First-principles data

Task: estimate the PW91 result for Hf3TaTi4Si8 (space group Pm) (remark: doubtful: it includes the strain energy of another functional's geometry).
Answer: ΔH_f -0.71 eV per atom

Q: What does r2SCAN+D3(BJ) give for an atomically thin sheet of TaSnS2Se2 (space group Pm) (1 ML)?
A: The ΔH_f is -0.67 eV per atom.

Task: estimate the r²SCAN result for SrInSn (space group P63/mmc).
Answer: ΔH_f -0.63 eV per atom

Task: estimate the SevenNet-l3i5 (machine-learned potential) result for SnHfSi2O8 (space group P-1).
Answer: ΔH_f -2.48 eV per atom